Computed values

Compound; Symmetry; Case; Theory; Remark; Result
GaLiSTe; P3m1; -; DFT (r2SCAN); -; "electronic density of states near the Fermi level (within about 0.2 eV) 0.208 states/eV per atom; ⟨vF⟩ 4.500 10⁵ m/s"
3C-BaO3Ru; -; -; DFT (PBEsol); -; "electronic density of states near the Fermi level (within about 0.2 eV) 0.595 states/eV per atom; degree of spin polarisation around EF 5.63 %; maximum site-projected spin moment 1.112 μ_B"
As2LuPZn3; P-6m2; +1% uniaxial strain along [0001], other dimensions held; DFT (LDA); -; "average nearest-neighbor distance 2.368 angstrom; shortest Lu–neighbor distance in the first coordination shell 2.497 angstrom; maximum first-shell Lu–neighbour separation r_max 2.497 angstrom"
Y2CoZn4Pb4; Pmm2; -; DFT (PBE); -; maximum first-shell Pb–neighbour separation r_max 3.513 angstrom
ordered Si0.5Ge0.5O2; P63mc; -; DFT (PBEsol); doubtful; volume per atom 19.3 Å3/atom
zinc-blende CSn; -; -; PBE+rVV10L; -; volume per atom 16.4 Å3/atom
MoReS4; P-6m2; -; rev-vdW-DF2; -; volume per atom 17.7 Å3/atom
AsGaInP; I212121; -; DFT (PBEsol); -; CBM effective mass 0.03 m0